Calculated properties

| Crystal | Case | Method | Remark | Frequency of the soft mode polarized along a [cm^-1] | ω_soft (E ∥ b) [cm^-1] | Soft-mode frequency along the c axis [cm^-1] | Fractional soft-mode contribution to ε_ion along a | Soft-mode share of the b-axis lattice permittivity | Soft-mode share of the c-axis lattice permittivity |
|---|---|---|---|---|---|---|---|---|---|
| SrTiO3 (perovskite, 4 f.u. cell, 1 Zr in place of Ti) | (111) film biaxially strained by +2%, P1 structure, pseudo-cubic cell with a ≤ b ≤ c | r²SCAN+rVV10 | this method missed its lab check; for one orientation of the dopants; the cell is polar, so this may be a frozen ferroelectric's response; r2SCAN+rVV10 missed a lab check of how strain shifts anatase's soft mode; omits the quantum motion that keeps real SrTiO3 non-polar | 48 | 135 | 147 | 0.18 | 0.12 | 0.21 |
| perovskite SrTiO3 with 7 Zr for Ti in 8 formula units | one quasi-random cell, stress-free, space group P-1, pseudocubic axes a ≤ b ≤ c | r²SCAN+rVV10 | this method missed its lab check; omits the quantum motion that keeps real SrTiO3 non-polar | 88 | 86 | 88 | 0.09 | 0.17 | 0.14 |
| SrTiO3 perovskite (1 Sc replacing Ti, 1 H interstitial, 8-f.u. cell) | stress-free P1 cell, most stable ordering found, pseudocubic frame with a ≤ b ≤ c | PBEsol | the same calculation in r2SCAN+rVV10 missed its lab check; the cell is polar, so this may be a frozen ferroelectric's response; its symmetry isn't settled; omits the quantum motion that keeps real SrTiO3 non-polar | 98 | 41 | 146 | 0.27 | 0.43 | 0.12 |
| perovskite SrTiO3 with 4 Zr for Ti in 8 formula units | one quasi-random cell, stress-free, space group Cc, pseudocubic axes a ≤ b ≤ c | LDA | the same calculation in r2SCAN+rVV10 missed its lab check; the cell is polar, so this may be a frozen ferroelectric's response; omits the quantum motion that keeps real SrTiO3 non-polar | 68 | 68 | 68 | 0.13 | 0.26 | 0.26 |
| oxygen-deficient Er-doped rutile TiO2 (2 Ti-site Er and 1 O vacancy in 16 f.u.) | lowest-energy arrangement identified, zero stress, space group P1, ideal rutile cell setting with a ≤ b | PBEsol | the same calculation in r2SCAN+rVV10 missed its lab check; the rutile cell can't hold a distortion that may lower it; the cell is polar, so this may be a frozen ferroelectric's response; undoped rutile TiO2 comes out much too soft | 135 | 63 | 58 | 0.10 | 0.11 | 0.41 |
| perovskite BaSnO3 | (111) film at -2% biaxial strain, space group C2/c, pseudocubic axes a ≤ b ≤ c | LDA | the same calculation in r2SCAN+rVV10 missed its lab check; its symmetry isn't settled; r2SCAN+rVV10 missed a lab check of how strain shifts anatase's soft mode | 128 | 128 | 147 | 0.15 | 0.15 | 0.17 |
| oxygen-deficient Al-doped rutile TiO2 (2 Ti-site Al and 1 O vacancy in 16 f.u.) | lowest arrangement found, (110) film at -2% biaxial strain, space group Fmm2, the ideal rutile cell's axes a ≤ b | LDA | the same calculation in r2SCAN+rVV10 missed its lab check; the rutile cell can't hold a distortion that may lower it; for one orientation of the dopants; the cell is polar, so this may be a frozen ferroelectric's response; r2SCAN+rVV10 missed a lab check of how strain shifts anatase's soft mode; undoped rutile TiO2 comes out much too soft | 98 | 98 | 75 | 0.25 | 0.25 | 0.54 |
| rock-salt MgO | (001) film clamped to the lattice of TiN, space group I4/mmm, pseudocubic axes a ≤ b | LDA | the same calculation in r2SCAN+rVV10 missed its lab check; functionals give different space groups; r2SCAN+rVV10 missed a lab check of how strain shifts anatase's soft mode | 405 | 405 | 421 | 1 | 1 | 1 |
| (001) rs-MgO/rs-BeO SL | 5 and 1 cation planes in turn, stress-free, space group Pmc21, pseudocubic axes a ≤ b | LDA | the same calculation in r2SCAN+rVV10 missed its lab check; functionals give different space groups | 404 | 319 | 238 | 0.53 | 0.16 | 0.42 |
| Al-doped anatase TiO2 with 2 Al substituting for Ti and 1 oxygen vacancy per 8 formula units | lowest-energy configuration in the search, zero-stress geometry, symmetry P-1, a ≤ b along the parent anatase axes | LDA | the same calculation in r2SCAN+rVV10 missed its lab check; the anatase cell is partly reconstructed; a lower form of the anatase cell exists; its symmetry isn't settled | 17 | 126 | 91 | 0.11 | 0.12 | 0.12 |
| rutile phase of TiO2 | (101) film at -1% biaxial strain, space group P21/c, the ideal rutile cell's axes | r²SCAN+rVV10 | this method missed its lab check; r2SCAN+rVV10 missed a lab check of how strain shifts anatase's soft mode; undoped rutile TiO2 comes out much too soft | 116 | 134 | 116 | 0.60 | 0.92 | 0.59 |
| rutile TiO2 supercell (8 formula units) with 4 Sn substituting for Ti | single SQS, zero stress, space group Cm, ideal rutile axes with a ≤ b | LDA | the same calculation in r2SCAN+rVV10 missed its lab check; the cell is polar, so this may be a frozen ferroelectric's response; undoped rutile TiO2 comes out much too soft | 81 | 81 | 132 | 0.20 | 0.20 | 0.29 |
| SrSnO3 perovskite | (111) film at 0% biaxial strain, space group Pnma, pseudocubic axes a ≤ b ≤ c | LDA | the same calculation in r2SCAN+rVV10 missed its lab check; r2SCAN+rVV10 missed a lab check of how strain shifts anatase's soft mode | 147 | 158 | 158 | 0.30 | 0.11 | 0.11 |
| perovskite SrTiO3 | (111) film at +0.5% biaxial strain, space group Cc, pseudocubic axes a ≤ b ≤ c | r²SCAN+rVV10 | this method missed its lab check; functionals disagree on how polar it is; the cell is polar, so this may be a frozen ferroelectric's response; its symmetry isn't settled; r2SCAN+rVV10 missed a lab check of how strain shifts anatase's soft mode; omits the quantum motion that keeps real SrTiO3 non-polar | 27 | 26 | 26 | 0.24 | 0.40 | 0.40 |
| Lu-doped anatase TiO2 with 2 Lu substituting for Ti and 1 oxygen vacancy per 8 formula units | space group P1, fully optimized lattice, most stable atomic arrangement found, axes referred to ideal anatase with a ≤ b | PBEsol | the same calculation in r2SCAN+rVV10 missed its lab check; the anatase cell is probably only metastable; the anatase cell is partly reconstructed | 509 | 120 | 240 | 0.15 | 0.15 | 0.12 |
| rutile TiO2 with 2 Nd for Ti and 1 O vacancy in 12 formula units | lowest arrangement found, stress-free, space group P1, the ideal rutile cell's axes a ≤ b | LDA | the same calculation in r2SCAN+rVV10 missed its lab check; the rutile cell is partly reconstructed; the rutile cell can't hold a distortion that may lower it; the cell is polar, so this may be a frozen ferroelectric's response; undoped rutile TiO2 comes out much too soft | 130 | 163 | 356 | 0.13 | 0.10 | 0.09 |
| rock-salt MgO with 2 Ca for Mg in 16 formula units | one quasi-random cell, stress-free, space group Fmmm, pseudocubic axes a ≤ b ≤ c | LDA | the same calculation in r2SCAN+rVV10 missed its lab check | 321 | 321 | 265 | 0.12 | 0.12 | 0.11 |
| SrTiO3 (perovskite, 8 f.u. cell, 3 Ca in place of Sr) | unstressed Pm structure, one quasi-random configuration, a ≤ b ≤ c in pseudocubic notation | LDA | the same calculation in r2SCAN+rVV10 missed its lab check; the perovskite cell's tilts and polarity may come from its cation order; the cell is polar, so this may be a frozen ferroelectric's response; omits the quantum motion that keeps real SrTiO3 non-polar | 83 | 110 | 88 | 0.67 | 0.13 | 0.13 |
| perovskite-type SrTiO3/CaTiO3 superlattice with (111) interfaces | cation planes per layer: 2 and 2 alternating, stress: 0, space group: P1, axes: pseudocubic, a ≤ b ≤ c | r²SCAN+rVV10 | this method missed its lab check; functionals disagree on whether it's polar; the cell is polar, so this may be a frozen ferroelectric's response; omits the quantum motion that keeps real SrTiO3 non-polar | 30 | 30 | 30 | 0.15 | 0.72 | 0.81 |
| rutile TiO2 supercell (8 formula units) with 1 Hf substituting for Ti | P-1 phase in a (101) film epitaxially constrained to the IrO2 lattice, referred to ideal rutile axes | r²SCAN+rVV10 | this method missed its lab check; for one orientation of the dopants; r2SCAN+rVV10 missed a lab check of how strain shifts anatase's soft mode; undoped rutile TiO2 comes out much too soft | 46 | 46 | 46 | 0.52 | 0.40 | 0.19 |
| anatase TiO2 with 1 Ce for Ti in 8 formula units | stress-free, space group Cm, the ideal anatase cell's axes a ≤ b | PBEsol | the same calculation in r2SCAN+rVV10 missed its lab check; functionals give different space groups; the cell is polar, so this may be a frozen ferroelectric's response | 38 | 25 | 228 | 0.75 | 0.44 | 0.11 |
| SrTiO3 (perovskite, 8 f.u. cell, 1 Ce in place of Ti) | stress-free, space group R3, pseudocubic axes a ≤ b ≤ c | PBEsol | the same calculation in r2SCAN+rVV10 missed its lab check; the cell is polar, so this may be a frozen ferroelectric's response; omits the quantum motion that keeps real SrTiO3 non-polar | 161 | 161 | 161 | 0.14 | 0.14 | 0.14 |
| rutile TiO2 supercell (8 formula units) with 1 Sn substituting for Ti | (110) film biaxially strained by 0%, space group C2/m, indexed on the ideal rutile cell with a ≤ b | LDA | the same calculation in r2SCAN+rVV10 missed its lab check; r2SCAN+rVV10 missed a lab check of how strain shifts anatase's soft mode; undoped rutile TiO2 comes out much too soft | 33 | 33 | 93 | 0.70 | 0.70 | 0.53 |
| Ruddlesden-Popper Sr3Ti2O7 with 2 Al for Ti and 1 O vacancy in 2 formula units | lowest arrangement found, stress-free, space group Cmmm, the ideal Ruddlesden-Popper cell's axes a ≤ b | LDA | the same calculation in r2SCAN+rVV10 missed its lab check | 187 | 187 | 204 | 0.20 | 0.20 | 0.40 |
| rutile TiO2 supercell (8 formula units) with 1 Ge substituting for Ti | stress-free, space group C2/m, the ideal rutile cell's axes a ≤ b | r²SCAN+rVV10 | this method missed its lab check; undoped rutile TiO2 comes out much too soft | 80 | 80 | 108 | 0.22 | 0.22 | 0.45 |
| rutile TiO2 with 2 Y for Ti and 1 O vacancy in 8 formula units | lowest arrangement found, stress-free, space group Imm2, the ideal rutile cell's axes a ≤ b | PBEsol | the same calculation in r2SCAN+rVV10 missed its lab check; undoped rutile TiO2 comes out much too soft | 244 | 244 | 120 | 0.32 | 0.32 | 0.27 |
| oxygen-deficient Sc-doped rutile TiO2 (2 Ti-site Sc and 1 O vacancy in 8 f.u.) | lowest arrangement found, (110) film clamped to the lattice of IrO2, space group Imm2, the ideal rutile cell's axes a ≤ b | r²SCAN+rVV10 | this method missed its lab check; for one orientation of the dopants; r2SCAN+rVV10 missed a lab check of how strain shifts anatase's soft mode; undoped rutile TiO2 comes out much too soft | 217 | 217 | 95 | 0.14 | 0.14 | 0.26 |
| anatase polymorph of TiO2 with 4 Sc and 4 Ta incorporated substitutionally at Ti sites for every 8 formula units | lowest-energy configuration in the search, zero-stress geometry, symmetry P2/c, a ≤ b along the parent anatase axes | LDA | the same calculation in r2SCAN+rVV10 missed its lab check | 273 | 273 | 395 | 0.19 | 0.19 | 0.86 |
| oxygen-deficient Sc-doped rutile TiO2 (2 Ti-site Sc and 1 O vacancy in 8 f.u.) | most stable configuration found, (001)-oriented film, -2% in-plane biaxial strain, Imm2 symmetry, axes of the ideal rutile cell (a ≤ b) | LDA | the same calculation in r2SCAN+rVV10 missed its lab check; r2SCAN+rVV10 missed a lab check of how strain shifts anatase's soft mode; undoped rutile TiO2 comes out much too soft | 220 | 220 | 273 | 0.16 | 0.16 | 0.42 |
| Ge-substituted anatase TiO2 (2 Ge on Ti sites per 8 formula units) | SQS, no configurational averaging, zero stress, space group: C2/m, axes: ideal anatase cell, a ≤ b | r²SCAN+rVV10 | this method missed its lab check | 192 | 210 | 324 | 0.19 | 0.13 | 0.12 |
| 8-formula-unit SrTiO3 perovskite supercell with 1 La substituted for Sr and 1 Ga for Ti | SG P1, 1 SQS cell, unstressed, pc axes a ≤ b ≤ c | PBEsol | the same calculation in r2SCAN+rVV10 missed its lab check; functionals disagree on how polar it is; the cell is polar, so this may be a frozen ferroelectric's response; omits the quantum motion that keeps real SrTiO3 non-polar | 63 | 35 | 35 | 0.31 | 0.22 | 0.37 |
| TiO2/SiO2 superlattice (rutile phase, (001) stacking) | alternating 7 and 1 cation layers, zero stress, space group C2/m, ideal rutile axes with a ≤ b | PBEsol | the same calculation in r2SCAN+rVV10 missed its lab check; undoped rutile TiO2 comes out much too soft | 76 | 76 | 112 | 0.12 | 0.12 | 0.58 |